Simulation summary

According to DD-PBE0 on HSE06 geometries, a Mn_{Si} center in 4H-SiC (4H polytype, charge -1, spin 2, on the quasi-cubic site of Si, about Cs symmetry, nucleus: Mn with 4 C at 2.01 to 2.04 Å, part of the defect and with the most spin) (remark: not checked against measurements) has a quadrupole coupling eQVzz/h of ⁵⁵Mn of 85.0 MHz.
According to HSE06, a Mn_{i} center in diamond cubic Si (charge 0, spin 3/2, about C3v symmetry, nucleus: Mn with 10 Si at 2.42 to 2.79 Å, part of the defect and with the most spin) (remark: not checked against measurements) has a quadrupole coupling eQVzz/h of ⁵⁵Mn of 21.1 MHz and a field-gradient asymmetry η of 0.00.